DFT results

compound; symmetry; system; functional; remark; me* [mₑ]
AlSiGeTaO8; I-4m2; -0.5% biaxial strain in the (001) plane; r2SCAN; -; 1.08
Bi2Ca2OSr2; Imm2, orthorhombic; -; PBEsol; -; 0.20
NaCl-type SYb; -; -; PBE; -; 0.36
B3Ga2P5; Imm2, orthorhombic; under uniaxial strain of -1.2% in the [001] direction; r2SCAN; -; 0.36
S5TeW3; -; two-dimensional crystal; r2SCAN+rVV10; -; 0.59
Al3Ga2InN6; Cm, monoclinic; [010], [100] shear strain component = +4.5%; PBE; -; 0.21
LuO3Sc; R32, rhombohedral; -; PBE; -; 2.76
Al2O6SrZr; R32, rhombohedral; -; PBE; -; 1.47
AgI2K; P-3m1, trigonal; -; r2SCAN; -; 0.27
InN3ScY; I4mm, tetragonal; +2% biaxial strain parallel to (100), zero out-of-plane strain; rev-vdW-DF2; doubtful; 0.31
Cd2Pb2S3Se; P3m1; -; PBEsol; -; 0.28
TlAlSiO4; P63; -; PBE; doubtful; 0.76
Ag2SiO3; Cmcm; -; r2SCAN+rVV10; doubtful: it relaxed to a cell whose proportions differ from the given one's by over 8%; 0.69
InN2Sc; R-3m, rhombohedral; under uniaxial strain of +3% in the [0001] direction; optB88-vdW; doubtful; 0.22
BrClIn2; P4/mmm, tetragonal; -; LDA; doubtful; 0.11
CdMgO6Sn2; R3, rhombohedral; -; r2SCAN; -; 0.26